{"formula": "GaIn4BP6", "sg": "No. 21", "xc": "DFT-r2SCAN", "softest optical mode frequency at q = 0 (negative if unstable) [cm^-1]": 65.03, "average κL at 300 K [W/m-K]": 19.21, "lattice thermal conductivity (κxx + κyy + κzz)/3 at 300 K with one isotope per element [W/m-K]": 19.35}
{"formula": "Ir2LaB2C", "sg": "No. 139", "xc": "DFT-HSE06", "softest optical mode frequency at q = 0 (negative if unstable) [cm^-1]": 103.8}
{"formula": "ZnBaSi2N4", "sg": "No. 82", "xc": "DFT-PBEsol", "remark": "doubtful: two programs disagree under PBEsol", "softest optical mode frequency at q = 0 (negative if unstable) [cm^-1]": -66.65}
{"formula": "cubic CdF2", "case": "-2.25% axial strain in the [111] direction", "xc": "DFT-PBEsol", "softest optical mode frequency at q = 0 (negative if unstable) [cm^-1]": 209.3}
{"formula": "Hf2CdC (hafnium cadmium carbide)", "sg": "No. 166", "xc": "DFT-HSE06", "softest optical mode frequency at q = 0 (negative if unstable) [cm^-1]": 76.51}
{"formula": "Bi4Sb2S3", "sg": "No. 164", "case": "biaxial ε∥ = +0.75%, (0001) plane", "xc": "PET-OMat-S+D3(BJ) (machine-learned potential)", "softest optical mode frequency at q = 0 (negative if unstable) [cm^-1]": 22.73}
{"formula": "Al6P2As3Sb", "sg": "Pmm2", "xc": "PET-OMAD-S+D3(BJ) (machine-learned potential)", "softest optical mode frequency at q = 0 (negative if unstable) [cm^-1]": 55.11, "average κL at 300 K [W/m-K]": 19.91, "lattice thermal conductivity (κxx + κyy + κzz)/3 at 300 K with one isotope per element [W/m-K]": 20.02}
{"formula": "Mg-Pd-Ag compound Mg3Pd2Ag3", "sg": "No. 189", "xc": "DFT-PBEsol", "softest optical mode frequency at q = 0 (negative if unstable) [cm^-1]": 51.40, "ab-plane electron-phonon resistivity at 300 K [μΩ cm]": 4.731, "phonon-limited electrical resistivity ρc at 300 K [μΩ cm]": 6.378, "electron-phonon mass enhancement parameter λ": 0.203, "electron mean free path at 300 K [nm]": 23.36}
{"formula": "BiRbSeTe", "sg": "No. 160", "xc": "DFT-PBEsol", "softest optical mode frequency at q = 0 (negative if unstable) [cm^-1]": 55.17}
{"formula": "In3Ga3P4Sb2", "sg": "P3m1", "xc": "GAM", "softest optical mode frequency at q = 0 (negative if unstable) [cm^-1]": 29.83}
{"formula": "AlRuAs (aluminum ruthenium arsenide)", "sg": "No. 129", "xc": "HSEsol", "softest optical mode frequency at q = 0 (negative if unstable) [cm^-1]": 97.21}
{"formula": "Fr4CuBr3", "sg": "Cmmm", "xc": "DFT-r2SCAN", "softest optical mode frequency at q = 0 (negative if unstable) [cm^-1]": 17.13}
{"formula": "Cu2HgSiS4", "sg": "Pc", "case": "+1.5% shear strain between [001] and [010]", "xc": "DFT-PBEsol", "softest optical mode frequency at q = 0 (negative if unstable) [cm^-1]": 37.83}
{"formula": "MgZn2F6", "sg": "P-31m", "case": "at 12 GPa", "xc": "DFT-PBEsol", "softest optical mode frequency at q = 0 (negative if unstable) [cm^-1]": 45.76, "average ε∞": 2.439, "long-wavelength refractive index n∞ averaged over polarisation directions": 1.562}
{"formula": "Ta-Ti-Cr-Ru compound TaTiCrRu", "sg": "No. 99", "xc": "DFT-r2SCAN", "softest optical mode frequency at q = 0 (negative if unstable) [cm^-1]": 142.5}
{"formula": "Hf2RuCu", "sg": "Fm-3m", "case": "-1.6% uniaxial strain along [110]", "xc": "DFT-HSE06", "softest optical mode frequency at q = 0 (negative if unstable) [cm^-1]": 118.3}
{"formula": "AgCu5", "sg": "P4/mmm", "xc": "DFT-PBEsol", "softest optical mode frequency at q = 0 (negative if unstable) [cm^-1]": 81.09, "ab-plane electron-phonon resistivity at 300 K [μΩ cm]": 2.153, "phonon-limited electrical resistivity ρc at 300 K [μΩ cm]": 2.198, "electron-phonon mass enhancement parameter λ": 0.140, "electron mean free path at 300 K [nm]": 35.18}
{"formula": "Hf2RuN3 (hafnium ruthenium nitride)", "sg": "No. 71", "xc": "DFT-r2SCAN", "softest optical mode frequency at q = 0 (negative if unstable) [cm^-1]": -75.70}
{"formula": "Mo2LaSi2N", "sg": "No. 139", "xc": "SevenNet-l3i5 (machine-learned potential)", "softest optical mode frequency at q = 0 (negative if unstable) [cm^-1]": -42.65}
{"formula": "BaBi2O4 (barium bismuth oxide)", "sg": "No. 12", "case": "biaxial ε∥ = -1.2%, (100) plane", "xc": "PET-OMAD-S+D3(BJ) (machine-learned potential)", "softest optical mode frequency at q = 0 (negative if unstable) [cm^-1]": 42.14}
{"formula": "ScSbSe", "sg": "No. 129", "xc": "SevenNet-0 (machine-learned potential)", "softest optical mode frequency at q = 0 (negative if unstable) [cm^-1]": 50.27}
{"formula": "Ti-W-In compound Ti2WIn", "sg": "No. 123", "case": "+2% axial strain in the [110] direction", "xc": "DFT-HSE06", "softest optical mode frequency at q = 0 (negative if unstable) [cm^-1]": 114.9}
{"formula": "SrGaN", "sg": "P4/nmm", "xc": "HSE12s", "softest optical mode frequency at q = 0 (negative if unstable) [cm^-1]": 60.80}
{"formula": "Sc-Pd-Au-Zn compound ScPdAuZn", "sg": "No. 216", "xc": "MACE-MPA-0 (machine-learned potential)", "softest optical mode frequency at q = 0 (negative if unstable) [cm^-1]": 80.14}
{"formula": "LiAu2Si (lithium gold silicide)", "sg": "No. 225", "xc": "DFT-r2SCAN", "softest optical mode frequency at q = 0 (negative if unstable) [cm^-1]": 70.70}
{"formula": "Rh3Ir", "sg": "Pm-3m", "xc": "optB86b-vdW", "softest optical mode frequency at q = 0 (negative if unstable) [cm^-1]": 157.7}
{"formula": "Ag-Cu-Mg compound Ag2CuMg", "sg": "No. 25", "xc": "DFT-r2SCAN", "softest optical mode frequency at q = 0 (negative if unstable) [cm^-1]": 102.8}
{"formula": "K2NiF4-type Ca2SiO4", "sg": "I4/mmm", "xc": "rigid-ion Morse (force field)", "softest optical mode frequency at q = 0 (negative if unstable) [cm^-1]": 184.6}
{"formula": "RbIrSe2 (rubidium iridium selenide)", "sg": "No. 160", "xc": "DFT-r2SCAN", "softest optical mode frequency at q = 0 (negative if unstable) [cm^-1]": 72.35, "average κL at 300 K [W/m-K]": 7.816, "lattice thermal conductivity perpendicular to the c axis at 300 K [W/m-K]": 10.56, "c-axis lattice thermal conductivity at 300 K [W/m-K]": 2.320, "lattice thermal conductivity (κxx + κyy + κzz)/3 at 300 K with one isotope per element [W/m-K]": 8.027}
{"formula": "In3Ga2Al2P7 (indium gallium aluminum phosphide)", "sg": "No. 119", "xc": "PET-OMAD-S (machine-learned potential)", "softest optical mode frequency at q = 0 (negative if unstable) [cm^-1]": 46.23}
{"formula": "Zr-Cu-Al compound ZrCuAl2", "sg": "No. 123", "xc": "HISS", "softest optical mode frequency at q = 0 (negative if unstable) [cm^-1]": 111.8}
{"formula": "V2MoO8", "sg": "Cmm2", "case": "+2% biaxial strain in the (001) plane, other dimensions held", "xc": "DFT-r2SCAN", "softest optical mode frequency at q = 0 (negative if unstable) [cm^-1]": -189.9, "average ε∞": 5.759, "long-wavelength refractive index n∞ averaged over polarisation directions": 2.400}